Calculated properties

Task: estimate the GGA-PBEsol result for FrTl2NbSe3S in Cm, monoclinic.
Answer: hole mass (harmonic mean over directions) 0.554 m_e, shear modulus (Hill average) 7.19 GPa, Young's modulus (Hill average) 19.18 GPa, highest zone-centre vibration of the computed cell 428.6 cm⁻¹, energy of mixing from FrTl2NbS4 and FrTl2NbSe4 in the I-42m structure -4.764 meV/atom and Poisson's ratio (Hill average) 0.334